According to PBEsol, Cu_Mn in Mn-Co-Ni compound Mn2Co5Ni [Cmmm, #65] (1 in 8) (remark: doubtful) has a density of states within about 0.4 eV of the Fermi energy of 1.327 states/eV per atom, a near-EF spin polarization of -46.30 %, a net spin magnetization integrated over the cell of 0.490 μ_B and a largest local magnetic moment (spin contribution) of 2.519 μ_B.
According to r²SCAN, neutral V_Mg (8-fold site) in Mg-Ir-Bi compound Mg6IrBi2 [P31m, #157] (27-atom cell) has a density of states within about 0.4 eV of the Fermi energy of 0.299 states/eV per atom.
At the HSE12 level, Mo_Nb in ordered Ta0.5Nb0.5C [P4/nmm, #129] (1 in 8) shows a density of states within about 0.4 eV of the Fermi energy of 0.257 states/eV per atom.
According to PBEsol, the Fe-Co-Ga compound Fe5Co6Ga [Immm, #71] has a density of states within about 0.4 eV of the Fermi energy of 0.764 states/eV per atom, a near-EF spin polarization of -54.36 % and a largest local magnetic moment (spin contribution) of 2.789 μ_B.